Calculated properties

## TiAlYBaO6 [Pc]
at 0 K, r2SCAN results
largest component of the clamped Pockels tensor: 35.40 pm/V
largest n³r at constant strain: 377.5 pm/V
largest clamped electro-optic figure of merit n³r/ε with ε along the field: 4.64 pm/V

## NiPrSbO6 [P312], element: Ni
r2SCAN, harmonic results
1D u_rms(Ni) at 298 K (r2SCAN): 0.059 Å

## Zr2HfGeO8 [I-42m], temperature: 300
DFT-r2SCAN results
highest principal lattice thermal conductivity (LTC) at 300 K from an r2SCAN phonon BTE calculation: 5.28 W/(m K)
isotopically pure average lattice thermal conductivity at 300 K (r2SCAN, BTE): 4.97 W/(m K)
Γ_4ph/Γ_total of heat-carrying phonons at 300 K (r2SCAN, BTE): 7.5 %
thermal-conductivity-weighted median phonon mean free path at 300 K from r2SCAN BTE calculations: 14.4 nm
κ_L along a at 300 K (BTE, r2SCAN): 5.28 W/(m K)
κ_L along b at 300 K (r2SCAN, phonon BTE): 5.28 W/(m K)

## Bi3Pb [R-3m]
r2SCAN+rVV10 results
volume: 34.2 Å^3/atom